Calculated properties

compound & case & functional & remark & specific surface energy (mean of both faces) [J/m2] & E$_{rel}$ (reference: bulk monoclinic P21/c) [meV per cation] & relative energy of the parent bulk polymorph, referenced to bulk monoclinic P21/c [meV per cation] & absolute value of the vacuum-level discontinuity across the film [eV] \\
\hline
a free-standing (010) film of 7 cation layers cut from polar orthorhombic (Pca21) HfO2 & polar axis c, bare & r2SCAN+rVV10 & not checked against measurements & 2.40 & 608.4 & 44.8 & 0.21 \\